Simulation summary

AlZn2Sr2 (#71) was studied in derived from our DFT code (r2SCAN), and from the RPA on the lowest face (on RPBE's orbitals, with r2SCAN's relaxation), where its shear modulus–atomic spacing product normalised to the RPA surface energy γ_RPA equals 9.4.
Within derived from our DFT code (r2SCAN), and from the RPA on the lowest face (on RPBE's orbitals, with r2SCAN's relaxation), YB6 (#221) is found to have a shear modulus–atomic spacing product normalised to the RPA surface energy γ_RPA of 11.8.
ScRuAl (I4mm) was studied in derived from our DFT code (r2SCAN), and from the RPA on the lowest face (on RPBE's orbitals, with r2SCAN's relaxation), where its shear modulus–atomic spacing product normalised to the RPA surface energy γ_RPA equals 12.7.
Within derived from our DFT code (r2SCAN), and from the RPA on the lowest face (on RPBE's orbitals, with r2SCAN's relaxation), SnAuY2 (#38) is found to have a shear modulus–atomic spacing product normalised to the RPA surface energy γ_RPA of 11.8.
Ta4Ni3 (P6/mmm) was studied in derived from our DFT code (r2SCAN), and from the RPA on the lowest face (on RPBE's orbitals, with r2SCAN's relaxation), where its shear modulus–atomic spacing product normalised to the RPA surface energy γ_RPA equals 12.1.
Within derived from our DFT code (r2SCAN+rVV10), and from the RPA on the lowest face (on RPBE's orbitals, with r2SCAN+rVV10's relaxation), Zr2ScSb (#63) is found to have a shear modulus–atomic spacing product normalised to the RPA surface energy γ_RPA of 11.8.
BaNi2Zn (Pmma) was studied in derived from our DFT code (r2SCAN), and from the RPA on the lowest face (on RPBE's orbitals, with r2SCAN's relaxation), where its shear modulus–atomic spacing product normalised to the RPA surface energy γ_RPA equals 18.5.
GaZn2Ta (#123) was studied in derived from our DFT code (r2SCAN), and from the RPA on the lowest face (on RPBE's orbitals, with r2SCAN's relaxation), where its shear modulus–atomic spacing product normalised to the RPA surface energy γ_RPA equals 12.2.
Within derived from our DFT code (r2SCAN), and from the RPA on the lowest face (on RPBE's orbitals, with r2SCAN's relaxation), Ni2MgSr (#51) is found to have a shear modulus–atomic spacing product normalised to the RPA surface energy γ_RPA of 13.1.
Within derived from VASP (r2SCAN), and from the RPA on the lowest face (on RPBE's orbitals, with r2SCAN's relaxation), β1-Ni3Si is found to have a shear modulus–atomic spacing product normalised to the RPA surface energy γ_RPA of 11.1.